Within r2SCAN+rVV10, a short-circuited capacitor of tetragonal P4mm PbZr₀.₅Ti₀.₅O₃(001) with TiN(001) electrodes (17 cation planes thick, ending in (Zr,Ti)O2, ordered alloy, rock-salt TiN strained to fit the film, abrupt single-domain model, at the interface that the polarization points away from) (remark: not checked against measurements; the electrode is strained by up to 5.5%) is found to have an areal density of contacts between titanium in the film and nitrogen in the electrode of 3.1 per nm², a shortest Ti(film)–N(electrode) distance of 2.40 Å, an average Ti–N contact length (Ti in the film, N in the electrode) of 2.40 Å, an areal number density of titanium–titanium contacts between film and electrode of 12.6 per nm², a minimum Ti–Ti contact distance across the film/electrode interface of 3.12 Å and an average Ti(film)–Ti(electrode) contact distance of 3.12 Å.